Simulation summary

According to PBEsol on r²SCAN+rVV10 geometries, a self-supporting (101)-cut sheet of tetragonal anatase (I41/amd) TiO₂ made up of 6 layers of cations (bare 2×1 supercell of 39 Å² with 1 Si substituting for Ti, dopants in cation layer 2 from the surface) (remark: not checked against measurements) has a solution energy (taking up α-cristobalite and giving off rutile TiO2) of 0.668 eV per Si and a change in vacuum-level discontinuity on dopant incorporation (surface near the dopants minus remote surface) of 0.00 eV.

According to LDA on r²SCAN+rVV10 geometries, a free-standing (101) film of 6 cation layers cut from tetragonal (P42/nmc) Hf0.5Zr0.5O2 (indexed on a 3.6 × 3.6 × 5.2 Å cell, Hf and Zr in alternate planes, 1×2 cell, bare, doped with 1 Si for Hf per 90 Å² cell, dopants in the second cation layer at the face with the lower vacuum level before doping) (remark: not checked against measurements) has a reaction energy for Si doping from alpha-cristobalite, expelling monoclinic-phase HfO₂ of 0.583 eV per Si and a ΔE_vac(doped) − ΔE_vac(undoped), both taken as the originally higher-E_vac face minus the originally lower one of 0.18 eV.

According to r²SCAN on r²SCAN+rVV10 geometries, a polar o-phase (Pca21) ZrO₂ (111) film with 6 layers of metal ions and vacuum on both sides (polar axis along c, 1×2 supercell (92 Å²) with 2 OH⁻ adsorbed on the positive surface and 2 H⁺ on the negative, 1 Si substituting for Zr in the positive surface's outermost cation layer) (remark: not checked against measurements; includes a lasting rearrangement of the host) has a reaction energy for Si doping from alpha-cristobalite, expelling monoclinic-phase ZrO₂ of 0.595 eV per Si.